Within DFT-r2SCAN, an O atom (bonded to 3 Ga; 3.63 Å from the defect) at an O vacancy holding two H (charge +2; as one H on metal and a hydroxyl; the missing O was bonded to 4 Ga; nearest metals Ga at 1.8 Å, Ga at 2.1 Å, Ga at 2.2 Å, Ga at 2.4 Å and Ga at 3.3 Å) in am-Ga2O3 (remark: such values missed their lab check; a learned potential made the glass) is found to have a ¹⁷O NMR quadrupolar coupling parameter C_Q of 5.35 MHz and an EFG asymmetry parameter η of 0.52. The Ni interstitial in monoclinic HfO2 (charge +3, spin 1/2, about C1 symmetry, nucleus: Ni with 4 O at 1.83 Å and 2 Hf at 2.56 to 2.61 Å, part of the defect and with the most spin) was studied in PBEsol on HSE06 geometries (remark: not checked against measurements), where its NQCC of ⁶¹Ni equals 23.0 MHz. Within RPBE//rev-vdW-DF2, the reaction CH3NCH* → CH3N* + CH* on Mo/Si-terminated tetragonal MoSi2(110) (remark: not checked against measurements) is found to have a reaction energy relative to isolated adsorbed species, without coadsorbate interactions of -0.91 eV. the reaction Al(CH3CH(CH2)CH3)2(Cp)* → Al(CH3CH(CH2)CH3)(Cp)* + CH3CH(CH2)CH3* on Al-terminated RuAl(100) was studied in RPBE//rev-vdW-DF2 (remark: the reactant is unbound in this method, so this means little), where its transition-state energy relative to the adsorbed reactant equals 0.69 eV. An O atom (bonded to 2 Ga and 1 Zn; 3.37 Å from the defect) at an O vacancy holding one H (charge -1; as H on metal; the missing O was bonded to 1 In and 3 Zn; nearest metals Zn at 1.7 Å, Zn at 1.9 Å, Zn at 2.6 Å, In at 3.1 Å and Ga at 3.3 Å) in am-InGaZnO4 was studied in DFT-r2SCAN (remark: not checked against measurements; a learned potential made the glass; metals trap two of the electrons, and in HSE06 such forms are almost never as stable as charge +1; without the cell's charged background, about 0.2 eV higher per unit of positive charge; with the core hole its sign may differ), where its O 1s BE shift (initial state only) vs. mean O BE of the defect-free film equals 0.13 eV and its O 1s binding energy shift in the initial-state approximation, relative to the same atom without the defect equals 0.05 eV. The reaction [C4H10O3P]* + Mo(PhEt)2 → [C4H10O3P]Mo(PhEt)* + PhEt (Mo(PhEt)2 = bis(ethylbenzene)molybdenum) at a full inhibitor layer of butylphosphonic acid (bound by BuPO3H2 + OH* → PC4H10O3* + H2O; 5.4 per nm²), less one molecule per cell, on amorphous Al2O3 with 7.2 OH per nm² (1.11 nm² cell, gas at 10 Pa) was studied in transition-state theory on r2SCAN+rVV10 (remark: not checked against measurements; crowded by its periodic images; from a constrained structure, not a true saddle; one patch of a glass that a learned potential made; the products lie above the transition state; the reference layer relaxed to a lower form; the slab has a lower form; with estimated vibrations), where its Arrhenius parameter Ea for the rate constant from the adsorbed state at 250 °C equals 2.43 eV, its log10 of the forward prefactor in s⁻¹ at 250 °C, with the adsorbed state as the initial state equals 12.2 and its log10 of the rate constant from the adsorbed state in s⁻¹ at 250 °C equals -11.2. Within ωB97M-V//ωB97X-D3(BJ), gas-phase cleavage of the parent ion SnOBr2⁺ into the fragment ion SnBr2⁺ and atomic O (remark: not checked against measurements) is found to have a dissociation energy at 0 K of 2.32 eV. gaseous AsHF2 (name: difluoroarsine) was studied in ωB97M-V//ωB97X-D3(BJ), where its As 4p weight in the excess-electron MO of the relaxed anion equals 84 %, its F 2p weight in the excess-electron MO of the relaxed anion equals 14 % and its r_rms of the extra electron's orbital in the relaxed anion equals 1.6 Å. the first transition state in the aqueous cleavage of the Si-O bond of Si(OH)2F-OSi(OH)3 (a cluster model of SiO2) by NH2OH (by its O) (3 further explicit waters, etchant at 1 mol/L, associative path; at this point: Si-O forms) was studied in ωB97M-V/SMD//B3LYP-D4, where its Wiberg bond index of the Si–O bond to the leaving group equals 0.72, its IAO atomic charge at the Si centre equals 1.96 e, its q_IAO(leaving O) equals -1.02 e and its Wiberg index of the developing Si···O bond equals 0.21. Within HSE06 on r2SCAN geometries, an O atom (bonded to 2 In and 2 Zn; 3.43 Å from the defect) at interstitial H (charge -1; as a hydroxyl; nearest metals Ga at 2.3 Å, Zn at 2.5 Å, In at 2.7 Å, In at 2.8 Å and Zn at 2.8 Å) in a-In–Ga–Zn–O with cation ratio In:Ga:Zn = 2:1:1 (remark: such values missed their lab check; a learned potential made the glass; it may ionize in a larger cell; metals trap two of the electrons, and in HSE06 such forms are almost never as stable as charge +1; includes a lasting rearrangement of the glass) is found to have a ¹⁷O NMR quadrupolar coupling parameter C_Q of -3.48 MHz. the reactant complex of the gas-phase reaction Hf(CH3O)(MeCp)2(CH3) + C6H5OH → Hf(OC6H5)(CH3O)(MeCp)2 + CH4 (singlet; second reactant: a molecular model of a phenolic hydroxyl; surface modeled: an oxidised carbon mask, or a resist) was studied in ωB97X-D3(BJ), where its H–C distance (bond formed in the reaction) equals 4.01 Å and its MBO of the H–C bond that forms in the reaction equals 0.00. hydrolytic cleavage of the gallium–antimony bond of the GaSb model compound GaCl2(H2O)-SbH2 by H2O in an aqueous medium (pure-water hydrolysis, 3 explicit water molecules added) was studied in ωB97M-V/SMD//B3LYP-D4 (remark: this method missed its lab check; includes the metal's uptake of water; the metal may hold too few waters), where its ΔE_elec of the reactant complex vs. separated reactants equals -52.4 kJ mol⁻¹, its electronic energy of the first transition state relative to the separated reactants (H transfer) equals 54.6 kJ/mol, its electronic energy of the intermediate relative to the separated reactants (with the bond whole and no new group other than water on the metal) equals 17.4 kJ/mol, its second-step (Ga–Sb bond scission) transition-state electronic energy relative to the reactants at infinite separation equals 29.1 kJ mol⁻¹ and its relative electronic energy of the product complex (separated reactants set to zero) equals -22.1 kJ mol⁻¹.